{"formula": "a-InGaZnO₄ obtained at a quenching rate of 270 K ps⁻¹", "case": "O atom (bonded to 1 Ga and 2 Zn; to 2 Ga and 2 Zn without the defect; 3.38 Å from the defect) at an O vacancy (charge +2; the missing O was bonded to 1 In and 2 Zn; nearest metals Zn at 2.6 Å, Zn at 2.7 Å, In at 3.1 Å, Zn at 3.5 Å and Ga at 3.6 Å)", "xc": "r²SCAN", "remark": "such values missed their lab check; a learned potential made the glass; includes a lasting rearrangement of the glass", "electric quadrupole coupling constant C_Q of the O-17 nucleus [MHz]": 4.18, "ηQ": 0.40}